Nb2Te2Se [P21/m] / Eliashberg theory (on r2SCAN's linear response, with PBEsol's spin-orbit correction) / r2SCAN superconducting coherence length in the clean limit, including any spin-orbit correction 35 nm / product λ⟨ω²⟩ of EPC constant and mean square phonon frequency 163 meV² / logarithmic moment ω_log of the Eliashberg spectral function at the r2SCAN level, after any spin-orbit correction 10.1 meV
Zr2Ir3In2 [R3m], spin-orbit: if heavy / Eliashberg theory (on r2SCAN's linear response, with PBEsol's spin-orbit correction) / r2SCAN superconducting coherence length in the clean limit, including any spin-orbit correction 140 nm / product λ⟨ω²⟩ of EPC constant and mean square phonon frequency 151 meV²
Ru3Ta [Pm-3m] / Eliashberg theory (on r2SCAN's linear response, with PBEsol's spin-orbit correction) / r2SCAN superconducting coherence length in the clean limit, including any spin-orbit correction 69 nm / product λ⟨ω²⟩ of EPC constant and mean square phonon frequency 251 meV² / logarithmic moment ω_log of the Eliashberg spectral function at the r2SCAN level, after any spin-orbit correction 16.4 meV
TaHfSe [P4/nmm], spin-orbit: if heavy / Eliashberg theory (on r2SCAN's linear response, with PBEsol's spin-orbit correction) / r2SCAN superconducting coherence length in the clean limit, including any spin-orbit correction 49 nm / r2SCAN λ⟨ω²⟩ with spin-orbit correction where applied 178 meV²